DFT results

PbSr$_{3}$F$_{8}$ (space group Cmmm, No. 65) | PBE+D3 | CBM effective mass 0.95 m₀
Ga$_{3}$InN$_{4}$ (space group Pm, No. 6) | SCAN | CBM effective mass 0.13 m₀